{"formula": "amorphous-phase InGaZnO4", "case": "Ga atom (bonded to 6 O; 3.79 Å from the defect) at interstitial H (charge +1; as a hydroxyl; nearest metals Ga at 2.4 Å, Zn at 2.4 Å, Zn at 2.5 Å, Zn at 2.8 Å and Ga at 2.9 Å)", "xc": "HSE06 on r²SCAN geometries", "remark": "such values missed their lab check; a learned potential made the glass", "⁷¹Ga C_Q [MHz]": 12.3}